BaSrCdAs2 [Cmc21] | DD-PBE0 | calculated band gap 1.10 eV
ordered Ga0.125Al0.875N [Cmmm], under biaxial strain of -2% in the (001) plane | HSE06 | calculated band gap 5.08 eV
GeO3Ti [P2_1/m] | HLE17 | hole effective mass (harmonic mean over directions) 1.637 m_e
Ni2In-type calcium fluoride | PBEsol | relative energy (fluorite-type polymorph taken as zero) 194.3 meV/atom
BGa2InSb4 [Pm], under biaxial strain of +2% in the (001) plane | r2SCAN (remark: doubtful: the average over energy may be far from the value at the Fermi level itself, and can even change the other way) | D(E) averaged from about 0.2 eV below to about 0.2 eV above EF 0.049 states/eV per atom
Fe5Ga [Cmmm] | HSE06 (remark: doubtful) | atomic volume 12.7 Å^3/atom
AuBiTe2 [R-3m], on the lattice of InBiTe2 | rev-vdW-DF2 (remark: without LO-TO splitting) | highest optical phonon frequency at Γ 82 cm-1
HgI4Pb2 [C2/m] | vdW-DF3-opt2 | conduction-band effective mass 0.31 m_e